First-principles data

Q: What does B3LYP-D4/C-PCM give for the second transition state in the aqueous cleavage of the Ge-O bond of Ge(GeH3)3-OH (a cluster model of germanium) by HF with H3O⁺ (3 further explicit waters, etchant at 1 mol/L, its parts already together, associative path; at this point: Ge-O breaks and H transfer)?
A: The germanium–oxygen separation along the bond to the leaving group is 2.507 Å and the magnitude of the imaginary vibrational frequency is 239 cm⁻¹.

Q: What does DFT (LDA) give for gallium-doped ZrO₂ in the polar Pca2_1 phase, Ga on 6.25% of cation sites with compensating V_O on 1.56% of O sites (film orientation (001), biaxial strain 0%, alloy model: one Zr₃₀Ga₂O₆₃ SQS, domain state: single, tensor axes: 1 = long axis, 3 = P direction from the fluorite reference) (remark: not checked against measurements)?
A: The effective piezoelectric coefficient d33,f of a clamped film along the film normal is -3.50 pm/V.

Task: estimate the ωB97M-V//ωB97X-D3(BJ) result for gaseous SnBr (name: tin monobromide).
Answer: Sn 5p character of the excess-electron orbital in the relaxed anion 93 %, Br 4p character of the excess-electron orbital in the relaxed anion 6 % and excess-electron orbital RMS radius (optimised anion) 2.1 Å

Task: estimate the DFT (PBEsol) result for Pd diffusion along the Σ9 (221)[1-10] symmetric tilt grain boundary in fcc Au (remark: the same calculation in r2SCAN missed its lab check).
Answer: diffusion activation energy along [1-10], including any defect formation 1.31 eV and diffusion activation energy along [11-4], including any defect formation 1.32 eV